Calculated properties

Task: estimate the r2SCAN+rVV10 result for orthorhombic Ir₂Y₅Te₂ in Cmce, orthorhombic.
Answer: D_calc 7.74 g/cm^3, E_hull (compound itself excluded from the hull) 12 meV per atom, E_coh 5.84 eV/atom and density of states at the Fermi level 0.46 per eV per atom

Q: What does HSE06 hybrid DFT give for monoclinic Al₇ScN₈ in Cm, monoclinic?
A: The D_calc is 3.31 g/cm^3 and the E_hull (compound itself excluded from the hull) is 84 meV per atom.

Q: What does r2SCAN meta-GGA give for rhombohedral lanthanum tungsten nitride?
A: The D_calc is 9.35 g/cm^3, the E_hull (compound itself excluded from the hull) is -93 meV per atom and the E_coh is 6.47 eV/atom.

Q: What does r2SCAN meta-GGA give for monoclinic SnHgCu₂Te₂Se₂ in C2, monoclinic?
A: The D_calc is 6.51 g/cm^3, the E_hull (compound itself excluded from the hull) is 22 meV per atom and the E_coh is 2.89 eV/atom.

Task: estimate the r2SCAN+rVV10 result for tetragonal In₂CuLiSe₄ in I-4, tetragonal.
Answer: D_calc 5.13 g/cm^3, E_hull (compound itself excluded from the hull) 5 meV per atom and E_coh 3.51 eV/atom

Q: What does r2SCAN+rVV10 give for monoclinic VSe₂I₂ in C2/m, monoclinic?
A: The D_calc is 5.22 g/cm^3, the E_hull (compound itself excluded from the hull) is 45 meV per atom and the E_coh is 3.15 eV/atom.

Task: estimate the r2SCAN meta-GGA result for cubic AlCo₄Zr in F-43m, cubic.
Answer: D_calc 7.52 g/cm^3, E_hull (compound itself excluded from the hull) 80 meV per atom, E_coh 4.94 eV/atom and density of states at the Fermi level 1.18 per eV per atom

Task: estimate the r2SCAN meta-GGA result for tetragonal TiHf₃C₄ in P4/mmm, tetragonal.
Answer: D_calc 10.94 g/cm^3, E_hull (compound itself excluded from the hull) 43 meV per atom, E_coh 7.83 eV/atom and density of states at the Fermi level 0.12 per eV per atom

Q: What does r2SCAN meta-GGA give for cubic W₈Ta₇Mg in P-43m, cubic (no spin)?
A: The D_calc is 17.05 g/cm^3, the E_coh is 7.53 eV/atom and the density of states at the Fermi level is 0.567 per eV per atom.

Q: What does r2SCAN+U give for Li2NiO3 in C2/m?
A: The D_calc is 4.24 g/cm^3 and the E_hull (compound itself excluded from the hull) is -43 meV per atom.

Q: What does r2SCANh give for tetragonal PbCd₈Ge₇P₁₆ in I-4, tetragonal?
A: The D_calc is 4.80 g/cm^3 and the E_hull (compound itself excluded from the hull) is 27 meV per atom.

Task: estimate the r2SCAN meta-GGA result for tetragonal TiHf₃O₈ in I-42m, tetragonal.
Answer: D_calc 9.04 g/cm^3, E_hull (compound itself excluded from the hull) 35 meV per atom and E_coh 7.52 eV/atom